DFT results

We ran r2SCAN on the Cu–Cu solute pair (both atoms on Mo lattice sites) in Mo [No. 229] (108-site cell, d = 2.66 Å (sites 2.73 Å apart), no host neighbours in common) (remark: this method missed its lab check on indium's pairs in Cu and Ag) and found that its binding energy (positive for attraction) is 0.235 eV.
We ran RPBE on rescaled r2SCAN geometries on interstitial B paired with interstitial H in Ru [No. 194] (supercell of 96 sites, d(B–H) = 5.15 Å, no host neighbors in common, CN(B–Ru) = 6, CN(H–Ru) = 6) (remark: not checked against measurements) and found that its binding energy (positive for attraction) is -0.002 eV.